First-principles data

When a (101̄0)-oriented surface of hexagonal YAgPb (space group #189) (19.6 Å thick) is calculated with LDA, the electron work function is 2.98 eV. We ran LDA on a (001)-oriented slab of TiAl₂ (≈12 Å thick, Al → Ga substitution at the outermost Al sites) and found that its electron work function is 4.43 eV. When a (112̄0)-oriented surface of trigonal Pb₂SnSe₃ (space group #164) (6.4 Å thick) is calculated with r²SCAN+rVV10, the electron work function is 4.07 eV. We ran RPBE on a (110)-oriented surface of cubic SrHg (space group #221) (5.7 Å thick) and found that its electron work function is 0.91 eV.